Calculated properties

ytterbium niobate in C2/c, no. 15, T = 600 K by r²SCAN => third-order anharmonic force in classically sampled thermal configurations as a percent of the harmonic force 20, percentage contribution of four-phonon processes to the scattering of heat-carrying phonons 12, percentage of κ_lat carried by phonon coherences 20
monoclinic calcium gallate by r²SCAN => F_vib(50 K) 67 meV/atom, F_vib(100 K) 65 meV/atom, F_vib(200 K) 55 meV/atom, F_vib(298 K) 38 meV/atom, F_vib(600 K) -51 meV/atom, F_vib(1000 K) -224 meV/atom
Mn2O8SnSr2 in C2/m, no. 12 by HSE => optical dielectric constant 4.23, refractive index (RI) 2.06, optical anisotropy Δn 0.384, optical reflectivity at photon energies below Eg 0.120, electronic part of the polarisability (αel) 21.5 Å³ per formula unit
MnInCrSe3 in Cmcm by r²SCAN => average phonon frequency of the Mn atoms 160 cm⁻¹, average phonon frequency of the In atoms 54 cm⁻¹, average phonon frequency of the Cr atoms 186 cm⁻¹, average phonon frequency of the Se atoms 135 cm⁻¹
AsF7Pb in P-1, no. 2 by r²SCAN+rVV10 => computed energy gap 5.01 eV
CoIn2O6Sn in R3, no. 146 by r²SCAN+U => average phonon frequency of the Co atoms 197 cm⁻¹, average phonon frequency of the In atoms 173 cm⁻¹, average phonon frequency of the Sn atoms 211 cm⁻¹, average phonon frequency of the O atoms 436 cm⁻¹
Ga2La3Ni4 in C2/m, no. 12 by r²SCAN => superconducting pairing gap 0.47 meV, relative width of the superconducting gap distribution 42 %, superconducting London penetration depth 90 nm, ξ 70 nm, γ (with electron-phonon mass enhancement) 31 mJ/(K² mol of formula units), D(EF) including both spins 0.85 per eV per atom
Rb2MgH4 in Pnma, electrons by HSE06 + SOC => Seebeck coefficient S at T = 300 K and doping concentration 1e+18 cm⁻³ -567 uV/K, Seebeck coefficient S at T = 300 K and doping concentration 1e+19 cm⁻³ -370 uV/K, Seebeck coefficient S at T = 300 K and doping concentration 1e+20 cm⁻³ -184 uV/K, Seebeck coefficient S at T = 300 K and doping concentration 1e+21 cm⁻³ -33 uV/K